Calculated properties

Q: What does r²SCAN+rVV10 give for a free-standing (010) film of 6 cation layers cut from monoclinic (P21/c) HfO2 (at +3% biaxial strain, bare) (remark: not checked against measurements)?
A: The cation-plane spacing d(1–2), numbered from the outermost plane, mean of top and bottom is 2.321 Å, the cation-plane spacing d(2–3), numbered from the outermost plane, mean of top and bottom is 2.587 Å and the cation-plane spacing d(3–4), numbered from the outermost plane, mean of top and bottom is 2.509 Å.

Q: What does r²SCAN+rVV10 give for an unsupported 3-cation-layer ZrO2 (210) slab cleaved from the antipolar Pbca phase (indexed on a 10.1 × 5.3 × 5.1 Å cell, bare) (remark: not checked against measurements; it may have no barrier to the lower form; only metastable)?
A: The interlayer separation Δz between cation planes 1 and 2 (plane 1 on the higher-vacuum-level side) is 2.198 Å and the interlayer separation Δz between cation planes 2 and 3 (plane 1 on the higher-vacuum-level side) is 1.316 Å.